Zn3BeO4 [#121] by r2SCAN for the defects, against the other code's G0W0 band edges → p-type pinning level above the G0W0 valence band edge 1.03 eV, n-type doping limit below the G0W0 CBM -0.96 eV
(11-20)-oriented Ti2Ni3Ge surface [#194] by r2SCAN meta-GGA → work function φ 4.44 eV
NdCo3Ni3Ge4 [#187], no spin by r2SCAN meta-GGA → average volume per atom 13.5 Å³/atom
Ag2MgSiTe4 [#121], Co dopant on a Si site by r2SCAN+rVV10, against HSE06's band edges → donor ionization energy 1.25 eV, acceptor level position above Ev 0.49 eV, ionization energy of the deepest defect level, measured from the nearer band edge 0.49 eV, defect emission peak energy 0.87 eV, classical carrier capture barrier ΔEb 2.86 eV
enargite-type Cu3PS4 by r2SCAN+rVV10 → formation energy per atom -0.38 eV per atom
(10-1)-oriented RbAlI3 surface [#14] by r2SCAN+rVV10 → surface energy per unit area 0.16 J/m2
(01-18)-oriented NiPtO2 surface [#166], slab: large by r2SCAN meta-GGA → H2O adsorption energy (r2SCAN) -1.61 eV, NH3 adsorption energy (r2SCAN) -2.09 eV, E_ads(H2O) − E_ads(NH3) (r2SCAN) 0.48 eV
KGdMo2O8 [#60] by HSE06 hybrid DFT → computed band-gap energy 5.06 eV
ZrAuIn [#189] by r2SCAN+rVV10 → average volume per atom 20.1 Å³/atom
GaGe2Bi [#122] by r2SCAN+rVV10 → crystal elongation from the Wulff construction 1, flatness of the equilibrium crystal shape 1, area-weighted mean surface energy from the Wulff construction 0.71 J/m2, formation energy of a 5 nm nanoparticle 0.262 eV per atom, equilibrium morphology sphericity 0.94
BaMnTeO6 [P312] by HSE06 hybrid DFT → computed band-gap energy 4.27 eV
ErIrIn [P-62m] by r2SCAN meta-GGA → formation energy per atom -0.83 eV per atom
BiGaO3 [#161] by HSE06 hybrid DFT → computed minimum direct energy gap 4.43 eV
ordered Sr0.25Ca0.75O [#12] by r2SCAN meta-GGA → magnetic moment per atom 0.00 μ_B/atom
BiInO2 [Pnma] by r2SCAN+rVV10 → formation energy per atom -1.41 eV per atom
(01-12)-oriented Hf2Os3Al surface [#166] by r2SCAN meta-GGA → surface energy per unit area 2.50 J/m2
Cr47Ge16 [#115], no spin by r2SCAN meta-GGA → mass density 8.00 g/cm^3, cohesive energy (E_coh) 3.47 eV per atom, density of states at the Fermi level 0.739 per eV per atom
BaZn2O3 [#71] by an optimally tuned hybrid (PBE-based) → tuned percentage of short-range HF exchange 24.8 %, WF spread Ω for the orbital used to tune the hybrid 1.42 Å²
(211)-oriented Hf2NbGe2 surface [#127] by r2SCAN meta-GGA → surface energy per unit area 1.96 J/m2
Y3AgN [Pm-3m] by r2SCAN meta-GGA → modulus of rigidity 47 GPa, elastic modulus (E) 119 GPa
Nb15VN20 [Cm] by DFT-LDA → formation energy per atom -1.41 eV per atom
kesterite Ag2ZnGeS4 [#82] by r2SCAN+rVV10 → magnetic moment per atom 0.00 μ_B/atom
(10-10)-oriented BaSi3O4 surface [#190] by r2SCAN meta-GGA → surface energy per unit area 0.08 J/m2
Sc4AgIn3 [Im-3m] by r2SCAN meta-GGA → average volume per atom 21.8 Å³/atom